{"compound": "beta-Si3N4", "space_group": "P63/m", "system": "interstitial Ta, charge +3, spin 1, about S6 symmetry, nucleus: N with 3 Si at 1.72 to 1.75 Å, 3.25 Å from the atom with the most spin, mean of 6 alike", "method": "DD-PBE0 on HSE06 geometries", "isotropic ¹⁴N hfcc [MHz]": 0.88, "axial part b of the ¹⁴N hyperfine interaction (A∥ = a_iso + 2b) [MHz]": 0.44, "quadrupolar coupling constant CQ for nitrogen-14 [MHz]": -2.07, "net spin within the atom's Voronoi cell [electrons]": 0.017}